First-principles data

ordered Cd0.5Zn0.5O (P3m1, No. 156) by HISS → computed smallest direct gap 1.607 eV
In2Al5As6Sb (R3m, No. 160) by HSE06 → computed smallest direct gap 0.347 eV